DFT results

| Compound | Functional | Remark | Log10 of an upper bound on the rate constant in s⁻¹ (300 °C, in 100 Pa of N2) |
|---|---|---|---|
| gas-phase reaction Co(EtCp)2 → Co(EtCp)(CH3) + cyclo[C(CH2)CHCHCHCH] | transition-state theory on r2SCAN-D4//PBE0-D3(BJ) with Lindemann falloff | the same calculation in ωB97M-V missed its lab check on main-group rates; the saddle lies below the separated products; a ground state's spin is unsure; a bond opens before this saddle, over an unknown barrier; the products need a change of spin | -8.7 |
| gas-phase reaction CH3CH(CH3)NCHCHO → CH3CHNCHCHO + CH3 | a collision-limit estimate on CCSD(T)//PBE0-D3(BJ) with Lindemann falloff | not checked against measurements | -8.0 |
| the gas-phase reaction CH3C(CH3)NCCH → CH3C(CH2)NCCH + H | a collision-limit estimate on r2SCAN-D4//PBE0-D3(BJ) with Lindemann falloff | not checked against measurements | -13.8 |
| gas-phase reaction CH3NCHC(CH2)OH → CH2NCHC(CH2)OH + H | a collision-limit estimate on ωB97M-V//PBE0-D3(BJ) with Lindemann falloff | not checked against measurements | -15.3 |
| gas-phase reaction Zn(C2H5)F → ZnF + C2H5 | a collision-limit estimate on r2SCAN-D4//PBE0-D3(BJ) with Lindemann falloff | not checked against measurements | -7.2 |
| gas-phase reaction Ru(C2H5)Cp(CO)2 → Ru(C2H5)Cp(CO) + CO | a collision-limit estimate on PBE0-D3(BJ) with Lindemann falloff | not checked against measurements; the bound may be far too high | 3.3 |
| gas-phase reaction AlCpCl2 → AlCpCl + Cl | a collision-limit estimate on ωB97M-V//PBE0-D3(BJ) with Lindemann falloff | not checked against measurements | -27.2 |
| gas-phase reaction CH2CHCHCCCH2 → CH2CCHCCCH2 + H | a collision-limit estimate on r2SCAN-D4//PBE0-D3(BJ) with Lindemann falloff | not checked against measurements | -15.8 |